With RPBE on r2SCAN geometries, we obtain for Mn substituting for Sc at the (111) coherent twin boundary in Al3Sc (space group Pm-3m) (remark: not checked against measurements; the reference site may not be converged) a segregation energy (on the site nearest the fault plane, negative if bound) of -0.008 eV and a segregation energy (on the lowest site near the fault, negative if bound) of -0.091 eV.
Calculations on H in an interstitial site at the intrinsic (111) stacking fault in Ir (space group Fm-3m) with PBEsol on r2SCAN geometries (remark: not checked against measurements) yield a segregation energy (on the lowest site in the fault, negative if bound) of 0.009 eV.
Calculations on Zr on Al's site at the antiphase boundary on (110) in NiAl (space group Pm-3m) (with a shift of 1/2[1-11], after sliding sideways from the ideal structure) with r2SCAN (remark: not checked against measurements) yield a segregation energy (on the site nearest the fault plane, negative if bound) of -0.286 eV.
Calculations on Ni substituting for Ag at the (111) coherent twin boundary in Ag (space group Fm-3m) with r2SCAN (remark: not checked against measurements) yield a segregation energy (on the site nearest the fault plane, negative if bound) of 0.020 eV and a segregation energy (on the lowest site near the fault, negative if bound) of 0.011 eV.
With HSE06 on r2SCAN geometries, we obtain for H_i at a (110) anti-phase boundary (APB) in InP (space group F-43m) (after a lateral shift from the ideal structure, charge state +1) (remark: not checked against measurements) a segregation energy (on the lowest site in the fault, negative if bound) of -0.420 eV.
With HSE06 on r2SCAN geometries (VASP), we obtain for S substituting for Sb at the (110) antiphase boundary in GaSb (space group F-43m) (defect charge of +1) (remark: not checked against measurements) a segregation energy (on the site nearest the fault plane, negative if bound) of 0.364 eV and a segregation energy (on the lowest site near the fault, negative if bound) of -0.044 eV.
Calculations on As substituting for P at the (110) antiphase boundary in GaP (space group F-43m) (after a lateral shift from the ideal structure, charge state 0) with PBEsol on rescaled r2SCAN geometries (VASP) (remark: not checked against measurements; the reference site may not be converged) yield a segregation energy (on the site nearest the fault plane, negative if bound) of 0.026 eV and a segregation energy (on the lowest site near the fault, negative if bound) of -0.008 eV.
Calculations on F_N at the unstable stacking fault along the 1/2[1-10] slip path on (110) in TiN (space group Fm-3m) with RPBE on r2SCAN geometries (remark: not checked against measurements; the reference site may not be converged) yield a segregation energy (on the site nearest the fault plane, negative if bound) of -0.560 eV.
With r2SCAN, we obtain for Nb substituting for Cu at the (111) coherent twin boundary in Cu (space group Fm-3m) (remark: not checked against measurements) a segregation energy (on the site nearest the fault plane, negative if bound) of 0.055 eV and a segregation energy (on the lowest site near the fault, negative if bound) of -0.007 eV.
Calculations on Au on Rh's site at the top of the slip by 1/6[11-2] on (111) in Rh (space group Fm-3m) with PBEsol on r2SCAN geometries (remark: not checked against measurements) yield a segregation energy (on the site nearest the fault plane, negative if bound) of -0.176 eV.
With PBEsol on rescaled r2SCAN geometries (VASP), we obtain for Ga_Si at the (111) intrinsic stacking fault in SiC (space group F-43m) (defect charge of -1) (remark: not checked against measurements; uncertain by about 0.01 eV from the potential step across the fault) a segregation energy (on the site nearest the fault plane, negative if bound, from the side of the polar fault on which the guest's energy is lower) of 0.082 eV and a segregation energy (on the lowest site near the fault, negative if bound, from the side of the polar fault on which the guest's energy is lower) of -0.028 eV.
With r2SCAN (VASP), we obtain for C_As at the ESF on the (111) plane in GaAs (space group F-43m) (defect charge of -1) (remark: not checked against measurements; uncertain by about 0.005 eV from the potential step across the fault) a segregation energy (on the site nearest the fault plane, negative if bound, from the side of the polar fault on which the guest's energy is lower) of 0.025 eV and a segregation energy (on the lowest site near the fault, negative if bound, from the side of the polar fault on which the guest's energy is lower) of 0.019 eV.
Calculations on a single F-for-Si substitution in the surface plane of Ti5Si3(0001) with mixed Si/Ti termination (structural relaxation displaces fluorine from the site) with r2SCAN+rVV10 on rescaled rev-vdW-DF2 geometries (remark: the same calculation in rev-vdW-DF2 missed its lab check on pure metals; the slab may have a lower magnetic state; metastable, as the impurity lies over 1 eV lower away from the site; reference state: run without spin, though it may be magnetic) yield a segregation energy (from the like site 5.1 Å deep, negative if this site is favored) of -2.18 eV.
Calculations on Mn solute atom at an In lattice site near the I2 SF on (0001) of InN (space group P63mc) (defect charge of -1) with PBEsol on r2SCAN geometries (remark: not checked against measurements) yield a segregation energy (on the site nearest the fault plane, negative if bound, from the side of the polar fault on which the guest's energy is lower) of 0.064 eV and a segregation energy (on the lowest site near the fault, negative if bound, from the side of the polar fault on which the guest's energy is lower) of 0.013 eV.
With HSE06 on r2SCAN geometries, we obtain for Cu_Cd at the (111) intrinsic stacking fault in CdTe (space group F-43m) (defect charge of -1) (remark: not checked against measurements) a segregation energy (on the site nearest the fault plane, negative if bound, from the side of the polar fault on which the guest's energy is lower) of 0.032 eV and a segregation energy (on the lowest site near the fault, negative if bound, from the side of the polar fault on which the guest's energy is lower) of 0.021 eV.
Calculations on interstitial Na atom at a coherent twin interface on the (111) plane of ZnTe (space group F-43m) (rotational twin, charge state +1) with PBEsol on r2SCAN geometries (remark: not checked against measurements) yield a segregation energy (on the lowest site in the fault, negative if bound, from the side of the polar fault on which the guest's energy is lower) of -0.188 eV.
Calculations on Os on Ru's site at the I2 stacking fault on (0001) in Ru (space group P63/mmc) with RPBE on r2SCAN geometries (remark: not checked against measurements) yield a segregation energy (on the site nearest the fault plane, negative if bound) of 0.022 eV and a segregation energy (on the lowest site near the fault, negative if bound) of -0.008 eV.
Calculations on the Ru_Ni substitutional defect in the first atomic layer of the Ni-terminated δ-Ni2Si(100) surface (indexed with b < a < c) with rev-vdW-DF2 (remark: this method missed its lab check on pure metals) yield a segregation energy (from the like site 4.4 Å deep, negative if this site is favored) of 0.56 eV.
With RPBE on r2SCAN geometries, we obtain for interstitial O at the coherent twin boundary on (112) in W (space group Im-3m) (remark: not checked against measurements; may not be converged with the cell's size) a segregation energy (on the lowest site in the fault, negative if bound) of -1.551 eV.
With HSE06 on r2SCAN geometries, we obtain for He_i at the I1 fault lying in the (0001) plane in ZnO (space group P63mc) (defect charge of 0) (remark: not checked against measurements) a segregation energy (on the lowest site in the fault, negative if bound) of 0.281 eV and a segregation energy (on the lowest site near the fault, negative if bound) of -0.001 eV.
Calculations on silicon on the aluminum site at the (10-10) inversion domain boundary (IDB*) in AlN (space group P63mc) (defect charge of +1) with r2SCAN (remark: not checked against measurements) yield a segregation energy (on the site nearest the fault plane, negative if bound) of 0.035 eV and a segregation energy (on the lowest site near the fault, negative if bound) of -0.096 eV.
With rev-vdW-DF2, we obtain for gallium replacing one silicon atom in the topmost atomic plane of the cobalt/silicon-terminated (100) surface of CoSi (remark: this method missed its lab check on pure metals) a segregation energy (from the like site 4.4 Å deep, negative if this site is favored) of -0.43 eV.
Calculations on N_Ge at the (111) intrinsic stacking fault in Ge (space group Fd-3m) (defect charge of +1) with r2SCAN (VASP) (remark: not checked against measurements) yield a segregation energy (on the site nearest the fault plane, negative if bound) of -0.009 eV and a segregation energy (on the lowest site near the fault, negative if bound) of -0.017 eV.
With r2SCAN, we obtain for Be solute atom at an Ga lattice site near the I2 SF on (0001) of GaN (space group P63mc) (defect charge of -1) (remark: not checked against measurements) a segregation energy (on the site nearest the fault plane, negative if bound, from the side of the polar fault on which the guest's energy is lower) of 0.091 eV and a segregation energy (on the lowest site near the fault, negative if bound, from the side of the polar fault on which the guest's energy is lower) of 0.010 eV.
With HSE06 on r2SCAN geometries, we obtain for Sc substituting for In at the (110) antiphase boundary in InAs (space group F-43m) (after a lateral shift from the ideal structure, charge state 0) (remark: not checked against measurements) a segregation energy (on the site nearest the fault plane, negative if bound) of 0.716 eV and a segregation energy (on the lowest site near the fault, negative if bound) of -0.030 eV.
Calculations on V substituting for Ru at the (112) antiphase boundary in RuAl (space group Pm-3m) (1/2[11-1] translation, with the structure then moved off ideal parallel to the fault plane) with PBEsol on r2SCAN geometries (remark: not checked against measurements; the guest's magnetic state differs between sites; this method finds another magnetic state) yield a segregation energy (on the site nearest the fault plane, negative if bound) of -1.284 eV.
With RPBE on r2SCAN geometries, we obtain for Mn_Au at the (111) intrinsic stacking fault in Au (space group Fm-3m) (remark: not checked against measurements) a segregation energy (on the site nearest the fault plane, negative if bound) of 0.016 eV and a segregation energy (on the lowest site near the fault, negative if bound) of 0.000 eV.
With PBEsol on r2SCAN geometries, we obtain for Mg substituting for Nb at the (112) coherent twin boundary in Nb (space group Im-3m) (after a lateral shift from the ideal structure) (remark: not checked against measurements; the reference site may not be converged) a segregation energy (on the site nearest the fault plane, negative if bound) of -0.120 eV.
Calculations on Rh on Al's site at the coherent twin boundary on (111) in Al (space group Fm-3m) with PBEsol on rescaled r2SCAN geometries (VASP) (remark: not checked against measurements) yield a segregation energy (on the site nearest the fault plane, negative if bound) of 0.024 eV and a segregation energy (on the lowest site near the fault, negative if bound) of -0.023 eV.
Calculations on a single Mg_Si defect 2.7 Å beneath the Si-terminated IrSi(011) surface (indexed with b < a < c) with r2SCAN+rVV10 on rescaled rev-vdW-DF2 geometries (remark: the same calculation in rev-vdW-DF2 missed its lab check on pure metals; reference state: a whole plane shifted sideways, so it may depend on the slab's size) yield a segregation energy (from the like site 4.5 Å deep, negative if this site is favored) of -0.47 eV.
With rev-vdW-DF2, we obtain for one indium atom incorporated in MnP-type RhSi at the rhodium lattice site 0.5 Å below the (011) surface terminated by silicon (lattice constants ordered b < a < c, indium displaced from the site upon relaxation) (remark: this method missed its lab check on pure metals; reference state: a whole plane shifted sideways, so it may depend on the slab's size) a segregation energy (from the like site 3.3 Å deep, negative if this site is favored) of -1.41 eV.
Calculations on interstitial He at the intrinsic stacking fault on (111) in InSb (space group F-43m) (charge 0) with HSE06 on r2SCAN geometries (VASP) (remark: not checked against measurements) yield a segregation energy (on the lowest site in the fault, negative if bound) of -0.100 eV.